low-cristobalite SiO2(101) carrying 4.9 surface-bound NH2 species per nm², reaction N-H* + Hf(NEtMe)4 → N-Hf(NEtMe)3* + HNEtMe (Hf(NEtMe)4 = tetrakis(ethylmethylamido)hafnium), supercell area of 1.63 nm² by r2SCAN+rVV10 (remark: not checked against measurements; the slab has a lower form; the surface is metastable, as it has a lower form) → reaction energy with the products still adsorbed, referenced to the separated reactants -1.23 eV, overall reaction energy, separated reactants to separated products -0.72 eV, energy required to desorb the gaseous product 0.52 eV
aminated monoclinic HfO2(001), with 3.8 bridging NH2 and 3.8 bridging OH per nm², reaction O-H* + HfCl4 → O-HfCl3* + HCl at a full inhibitor layer of butanethiol (bound by BuSH + NH2* → C4H9S* + NH3; 3.8 per nm²), less one molecule per cell,, 1.06 nm² cell by rev-vdW-DF2//r2SCAN+rVV10 (remark: not checked against measurements; the slab has a lower form) → overall reaction energy, separated reactants to separated products -0.10 eV
pristine Ru(0001), reaction C4H7O2* + H2O → nPrCOOH + OH* at a full inhibitor layer of butanoic acid (bound by nPrCOOH → C4H7O2* + ½ H2; 6.3 per nm²), supercell area of 1.57 nm² by rev-vdW-DF2//r2SCAN+rVV10 (remark: r2SCAN+rVV10 missed its lab check on layers' densities and losses) → reaction energy with the products still adsorbed, referenced to the separated reactants 0.29 eV, overall reaction energy, separated reactants to separated products 1.31 eV, energy required to desorb the gaseous product 1.02 eV
bare Cu(111), reaction C6H9* + H2 → BuCCH + H* at a full inhibitor layer of 1-hexyne (bound by BuCCH → C6H9* + ½ H2; 6.1 per nm²), 1.48 nm² cell by optB88-vdW//r2SCAN+rVV10 (remark: r2SCAN+rVV10 missed its lab check on layers' densities and losses) → reaction energy with the products still adsorbed, referenced to the separated reactants -0.10 eV, overall reaction energy, separated reactants to separated products 1.50 eV, net reaction energy with reactants and products at infinite separation and the surface annealed 1.28 eV, energy required to desorb the gaseous product 1.60 eV
bare TiN(100) surface, reaction Mo(CO)6 → Mo(CO)5* + CO* at a full inhibitor layer of trimethoxy(phenyl)silane (bound by SiPh(OMe)3 → SiC8H11O2* + CH3O*; 1.1 per nm²), supercell area of 1.78 nm² by rev-vdW-DF2//r2SCAN+rVV10 (remark: not checked against measurements) → reaction energy with the products still adsorbed, referenced to the separated reactants -1.42 eV